Rb6Ba4Cu12Se13 in Im-3 was studied in r²SCAN+rVV10, where its Rb-site Vzz equals 2.52 ×10²¹ V/m², its Rb quadrupolar asymmetry parameter ηQ equals 0.42, its Rb NQCC (absolute value) equals 8.13 MHz, its highest nuclear quadrupole resonance frequency of rubidium equals 4.18 MHz, its Ba-site Vzz equals -7.26 ×10²¹ V/m² and its Ba quadrupolar asymmetry parameter ηQ equals 0.00.

Within r²SCAN+rVV10, Sb(SeO3)F in P21/m is found to have a F-site Vzz of 13.2 ×10²¹ V/m² and a F quadrupolar asymmetry parameter ηQ of 0.00.